DFT results

1. Ir₂Ca₂Ge₂C in C2/m: r²SCAN elastic stiffness constant C44 65.7 GPa, elastic stiffness constant C55 39.3 GPa, elastic stiffness constant C66 40.3 GPa, elastic stiffness constant C15 3.7 GPa, elastic stiffness constant C25 10.5 GPa, elastic stiffness constant C35 -18.0 GPa
2. FeAsO₂Cl in P2₁/m: r²SCAN+U elastic stiffness constant C46 -22.5 GPa
3. GaFeLa₃S₇ in P6₃: r²SCAN elastic stiffness constant C11 100 GPa, elastic stiffness constant C12 44.0 GPa, elastic stiffness constant C13 47.6 GPa, elastic stiffness constant C33 66.0 GPa, elastic stiffness constant C44 33.4 GPa
4. cubic Laves phase Ir₂Ho: r²SCAN elastic stiffness constant C11 316 GPa, elastic stiffness constant C12 171 GPa, elastic stiffness constant C44 112 GPa
5. beta-UO2(SO4) in P21/c: r²SCAN elastic stiffness constant C11 124 GPa, elastic stiffness constant C12 13.4 GPa, elastic stiffness constant C13 22.3 GPa, elastic stiffness constant C22 19.9 GPa, elastic stiffness constant C23 16.2 GPa, elastic stiffness constant C33 56.6 GPa
6. Bi₂In₂Au₂Rh in C2/m: r²SCAN elastic stiffness constant C46 19.4 GPa
7. VHfSc₂O₆ in R3: r²SCAN+U elastic stiffness constant C15 -2.6 GPa
8. Na₆Cu₉P₈O₃₂ in P1̄: r²SCAN elastic stiffness constant C24 -3.4 GPa, elastic stiffness constant C25 7.9 GPa, elastic stiffness constant C26 2.1 GPa, elastic stiffness constant C34 -1.9 GPa, elastic stiffness constant C35 9.8 GPa, elastic stiffness constant C36 6.2 GPa